Computed values

PtNaRbI₆ (F4̄3m, no. 216) by DFT (PBE) (remark: doubtful: the gap is so narrow that the bands may be inverted) -> conduction-band effective mass 0.28 m0
ScBiO₃ (R3c, no. 161), under biaxial strain of -0.5% in the (0001) plane by LDA+SOC -> conduction-band effective mass 0.82 m0
Ge₃Si₇ (Imm2, no. 44), under biaxial strain of +1.5% in the (001) plane by DFT (PBE) -> conduction-band effective mass 0.27 m0
GeSiO₄ (Cmmm, no. 65) by DFT (PBE) -> conduction-band effective mass 0.32 m0